First-principles data

W<sub>3</sub>Nb<sub>2</sub>C<sub>3</sub>N<sub>2</sub> (Amm2, No. 38) was studied in time-dependent LDA, where its energy loss at the strongest EEL peak by time-dependent density functional theory equals 26.9 eV.
Within time-dependent LDA, RuRe<sub>2</sub>B (Cmcm, No. 63) is found to have an energy loss at the strongest EEL peak by time-dependent density functional theory of 29.3 eV.
Nb<sub>5</sub>B<sub>6</sub> (Cmmm, No. 65) was studied in time-dependent LDA, where its energy loss at the strongest EEL peak by time-dependent density functional theory equals 23.4 eV.
Within time-dependent r2SCAN, ReOs (Pnma) is found to have an energy loss at the strongest EEL peak by time-dependent density functional theory of 29.9 eV.
Within time-dependent r2SCAN, W<sub>2</sub>AlRbO<sub>8</sub> (P-3m1, No. 164) is found to have an energy loss at the strongest EEL peak by time-dependent density functional theory of 24.8 eV.
Within time-dependent LDA, OsBaCl<sub>6</sub> (R-3m, No. 166) is found to have an energy loss at the strongest EEL peak by time-dependent density functional theory of 23.7 eV.
B2 RhFe was studied in time-dependent r2SCAN, where its energy loss at the strongest EEL peak by time-dependent density functional theory equals 28.5 eV.
Mo<sub>3</sub>C<sub>2</sub> (Pmn2<sub>1</sub>, No. 31) was studied in time-dependent LDA, where its energy loss at the strongest EEL peak by time-dependent density functional theory equals 26.2 eV.
Be<sub>2</sub>BaS<sub>3</sub> (Cmcm, No. 63) was studied in time-dependent LDA, where its energy loss at the strongest EEL peak by time-dependent density functional theory equals 22.7 eV.
Within time-dependent LDA, GeSiS4 (I-4) is found to have an energy loss at the strongest EEL peak by time-dependent density functional theory of 19.2 eV.
Within time-dependent r2SCAN, MoWBC (Cmcm, No. 63) is found to have an energy loss at the strongest EEL peak by time-dependent density functional theory of 27.1 eV.
Rh<sub>2</sub>B<sub>3</sub> (P6<sub>3</sub>/mmc, No. 194) was studied in time-dependent LDA, where its energy loss at the strongest EEL peak by time-dependent density functional theory equals 26.8 eV.
Al<sub>2</sub>MgSiO<sub>6</sub> (R3, No. 146) was studied in time-dependent LDA, where its energy loss at the strongest EEL peak by time-dependent density functional theory equals 24.8 eV.
Within time-dependent LDA, SrLi<sub>2</sub>SiS<sub>4</sub> (I-42m, No. 121) is found to have an energy loss at the strongest EEL peak by time-dependent density functional theory of 17.2 eV.
Mo<sub>3</sub>B<sub>2</sub> (Cmmm, No. 65) was studied in time-dependent LDA, where its energy loss at the strongest EEL peak by time-dependent density functional theory equals 25.9 eV.
Within time-dependent LDA, MgHSCl (Pmn21) is found to have an energy loss at the strongest EEL peak by time-dependent density functional theory of 19.3 eV.